Computed values

According to HSE06+D3(BJ), In2AlAs2Sb in Imm2 has a theoretical band gap of 0.7 eV.